Simulation summary

| formula | symmetry | case | method | electron work function [eV] |
|---|---|---|---|---|
| Ag5SnSe6 (silver tin selenide) | C2/m, monoclinic | (010) slab, 17.3 Å slab | DFT (PBEsol) | 4.93 |
| Y2Pd2Cu3 | C2/m | (100) surface, 8.9 Å film | DFT (LDA) | 3.22 |